Calculated properties

At the r²SCAN+rVV10 level, P42/mnm IrO2(100) on F-43m ZnS(110) shows a shortest distance across of 1.94 Å and an interface dipole of 0.76 eV.
At the r²SCAN+rVV10 level, P42/nmc ZrO2(001) on Fd-3m ZnGa2O4(100) shows a shortest distance across of 1.82 Å.
According to r²SCAN+rVV10, Sn (110) on Si3Ge (210) [diamond structure (310)] has a shortest distance across of 2.58 Å and an interface dipole of -0.52 eV.
According to r²SCAN+rVV10, Cu3Au (110) on CsAuCl3 (112) has a shortest distance across of 2.30 Å and an interface dipole of -1.17 eV.